First-principles data

AuCu3-type LaPd3, (111) surface, 9.6 Å film / DFT-r2SCAN / N(E) within ~0.2 eV of E_F: 0.343 states/eV per atom
ruthenium diselenide (RuSe2) (Pa-3), (001) surface, 11.9 Å film / DFT-r2SCAN (remark: doubtful: it includes the strain energy of another functional's geometry) / E_surf: 1.06 J m⁻²
strontium monosilicide (SrSi) (Cmcm), (100) surface, 9.4 Å film / DFT-PBE (remark: doubtful: it includes the strain energy of another functional's geometry) / E_surf: 0.89 J m⁻²
FeCo2Ni (P3m1), neutral Ni vacancy, 36-atom cell / DFT-PBEsol / N(E) within ~0.4 eV of E_F: 1.099 states/eV per atom / spin polarization ratio near the Fermi energy: -36.99 % / total magnetization of the cell: 55.72 μB / maximum local spin moment: 2.352 μB
argutite (germanium dioxide), (100) surface, 6.6 Å film / DFT-r2SCAN / E_vac − E_CBM: 5.87 eV
NiPt3O8 (P-3m1) / rev-vdW-DF2 / formation energy: -0.65 eV per atom
CaZn5B2N6 (I4/mmm) / DFT-PBE / mass density: 4.867 g/cm3 / average nearest-neighbor distance: 1.759 angstrom / lattice parameter a: 4.541 angstrom / lattice parameter c: 15.64 angstrom / ⟨d_NN⟩ for Ca: 2.271 angstrom / ⟨d_NN⟩ for Zn: 2.047 angstrom
WZ gallium arsenide, iron-for-gallium substitution, 1 in 18 / DFT-PBEsol (remark: doubtful: the moment doesn't fit the electron count, so bands are partly filled on this k-mesh) / total magnetization of the cell: 4.212 μB / maximum local spin moment: 2.976 μB
SiGe (Cm), neutral vacant germanium site (site 2 of 6), 36-atom cell, Ge-rich / DFT-PBE (remark: doubtful: it includes the strain energy of another functional's geometry) / defect formation enthalpy ΔH_f: 2.52 eV
D022 titanium trialuminide, zirconium-for-titanium substitution, 1 in 9 / DFT-PBEsol / substitution energy E_sub: -0.14 eV
KBa4Sb3O (I4/mcm), neutral Ba interstitial, 36-atom cell / HSEsol (remark: doubtful: a missing or small moment may come from starting with too little spin, or none) / calculated maximum gap around the Fermi energy: 1.237 eV / calculated HOMO-LUMO energy gap ΔE_HL: 0.137 eV / total magnetization of the cell: 0.000 μB / maximum local spin moment: 0.000 μB
InGaN2 (P-4m2), neutral vacant indium site, 32-atom cell / HSE06@PBE / total magnetization of the cell: 3 μB / maximum local spin moment: 0.227 μB
Ti4CN (Cmmm), neutral vacant carbon site, 24-atom cell, from the pure elements / PET-OMAD-S (machine-learned potential) / defect formation enthalpy ΔH_f: 2.69 eV
pyrochlore Y2Ge2O7 (Fd-3m), Al substituting for Ge, 1 in 8 / DFT-r2SCAN (remark: doubtful: it includes the strain energy of another functional's geometry) / substitution energy E_sub: -1.29 eV
YAlSi (Cmcm), (100) surface, 6.0 Å film / DFT-PBE / workfunction: 3.43 eV
WMoGe2Si2 (P4mm), niobium-for-tungsten substitution, 1 in 4 / DFT-PBE / lattice parameter a: 3.288 angstrom / lattice parameter c: 8.125 angstrom / doped-site bond distance d_avg, averaged over the 10 nearest neighbours: 2.701 angstrom / change in cell volume per atom: 0.858 %
B2 IrAl (Pm-3m), neutral vacant aluminum site, 64-atom cell, Al-rich / DFT-PBEsol / defect formation enthalpy ΔH_f: 1.66 eV
Ca4PAsI2 (C2/m), (010) surface, 8.7 Å film / HSE06@PBE / calculated E_gap: 2.06 eV
GeSiO4 (C2/m) / DFT-r2SCAN / formation energy: -2.24 eV per atom
HfTiN2 (C2), neutral vacant titanium site (site 1 of 3), 36-atom cell / DFT-PBEsol / mean outward relaxation of the nearest neighbours around the defect: 0.083 angstrom / greatest distance moved by any host atom: 0.096 angstrom
Li2PdH4 (I4/mmm), (101) surface, 3.7 Å film / DFT-HSE06 / calculated E_gap: 3.50 eV
AuAlAsBr (Cc), (010) surface, 22.8 Å film / DFT-PBEsol / valence band maximum below the vacuum level: 5.20 eV
TiAl4 (C2/m), (110) surface, 9.0 Å film / DFT (LDA) / E_surf: 1.50 J m⁻²
tellurium (Te) (Pm-3m) / DFT (LDA) / N(E) within ~0.2 eV of E_F: 0.577 states/eV per atom / average electron speed at the Fermi level: 15.61 10⁵ m/s